First-principles data

DFT (r2SCAN) run on BaSbO3 (No. 148), biaxial ε_∥ = -0.75%, (11-20) plane finished: V/N = 15.1 Å^3/atom
r²SCAN+D4 run on Zn2AlBiO6 (No. 146) (remark: doubtful) finished: harmonic mean of the directional hole effective masses = 2.317 m_e
DFT (PBEsol) run on ZrNiCu4 (F-43m) finished: density of states within about 0.2 eV of the Fermi energy = 0.428 states/eV per atom, Voigt–Reuss–Hill shear modulus = 67.46 GPa, Young's modulus E in the Hill approximation = 178.7 GPa, C11 = 262.6 GPa, C12 = 123.6 GPa, C44 = 66.12 GPa
DFT (PBEsol) run on chalcopyrite MgSiP2 (No. 122), under uniaxial strain of +2% in the [110] direction, other dimensions fixed (remark: doubtful) finished: static k value = 11.7
DFT (r2SCAN) run on CdSnS2 (No. 38) finished: density of states within about 0.2 eV of the Fermi energy = 0.157 states/eV per atom, Fermi velocity averaged over the Fermi surface = 3.838 10⁵ m/s
r²SCAN+rVV10 run on ZrMnCoGe (No. 216) finished: V/N = 13.4 Å^3/atom
hybrid DFT (HSE06) run on TaAu3Al2 (No. 123) (remark: doubtful: it includes the strain energy of another functional's geometry) finished: ΔE_f = -0.22 eV per atom
DFT (PBEsol) run on RbAuS (P-6m2) finished: density of states within about 0.2 eV of the Fermi energy = 0.064 states/eV per atom, C11 = 79.27 GPa, C12 = 82.62 GPa, C13 = 15.04 GPa, C33 = 48.56 GPa, C44 = 15.24 GPa
vdW-DF-cx run on Sn2TeSe6 (No. 12) (remark: doubtful: the gap is so narrow that the bands may be crossed or inverted) finished: calculated E_g = 0.14 eV
DFT (PBEsol) run on hexagonal perovskite BaNiO3 finished: ΔE_f = -1.81 eV per atom
B1WC run on Rb2SrO2 (No. 164) finished: calculated lowest direct bandgap = 1.173 eV
hybrid DFT (HSE06) run on MnFePt2Ni4 (C222) (remark: doubtful: the run may have ended in a false, metastable or unconverged electronic or spin state) finished: highest Gamma-point phonon wavenumber of the calculated cell = 348.7 cm⁻¹
DFT (r2SCAN) run on ordered AlP0.2As0.4Sb0.4 (No. 44) finished: harmonic mean of the directional hole effective masses = 0.351 m_e
MACE-MPA-0 (machine-learned potential) run on TaNi5 (No. 189) finished: lowest ω_opt(Γ) (< 0 if imaginary) = 121.6 cm⁻¹
DFT (PBEsol) run on InAl5P6 (No. 21) finished: polycrystalline longitudinal sound velocity = 7.035 km s⁻¹, polycrystalline transverse sound velocity = 3.892 km s⁻¹, θ_D^el = 466.5 K
B3PW91 run on LaMnSbO6 (No. 149), biaxial ε_∥ = -1%, (10-10) plane finished: maximum local spin moment = 2.880 μ_B